First-principles data

## monoclinic O2Zr (P21/c, no. 14), nearest-neighbor C_{O}–Ta_{Zr} pair, charge 0, spin 1/2, on the O site with 4 Zr at a mean 2.21 Å, about C1 symmetry, nucleus: Zr with 6 O at 2.04 to 2.29 Å and 1 C at 2.35 Å, 2.35 Å from the atom with the most spin
r2SCAN on HSE06 geometries results
remark: hardly checked against measurements for such a metal; this charge is never the stable one; the isotropic part lacks core polarization; in a test radical the isotropic part was over 25% off the all-electron value
⁹¹Zr dipolar hyperfine term T (A∥ = a_iso + 2T): -14.4 MHz

## HfZrO4 (Pc), Al on Zr's site next to N on O's site, polar orthorhombic phase, Hf and Zr in alternate (001) planes, charge +1, spin 1/2, on the O site with 1 Hf and 2 Zr at a mean 2.11 Å, about C1 symmetry, nucleus: Zr with 7 O at 2.09 to 2.31 Å, 3.13 Å from the atom with the most spin
r2SCAN on HSE06 geometries results
remark: the isotropic part lacks core polarization; in a test radical the isotropic part was over 25% off the all-electron value
⁹¹Zr dipolar hyperfine term T (A∥ = a_iso + 2T): -2.32 MHz